Computed values

amorphous SiO₂ surface with an OH density of 4.1 nm⁻², reaction Mo(CO)6 → Mo(CO)5* + CO at a full inhibitor layer of CF3COOH (bound by CF3COOH + OH* → C2O2F3* + H2O; 3.4 per nm²), less one molecule per cell,, 1.45 nm² of surface per supercell / r2SCAN+rVV10 (remark: one patch of a glass that a learned potential made; the slab has a lower form) / Bader charge of the reacting O atom at the transition state: -1.68 e / Bader charge of the reacting Mo atom at the transition state: 1.42 e / Bader charge of the reacting C atom at the transition state: 1.18 e